Simulation summary

r2SCAN ΔSCF on r2SCAN+rVV10 geometries run on pristine MgO (100) facet, surface Mg atom (bonded to 5 O, and to F of the adsorbate; level with the adsorbate-free surface's top heavy atom) beside intact adsorbed hexafluoroacetylacetone (enol), surface coverage 0.71 nm⁻² (remark: its lab check passed, but had no case like this; its calibration, in a metal, may not carry over; at best metastable, as a reacted form is lower; a bond of the surface opens) finished: Mg 2p3/2 binding energy (referenced to the vacuum level of the adsorbate-free surface, calibrated to one measured line) = 54.14 eV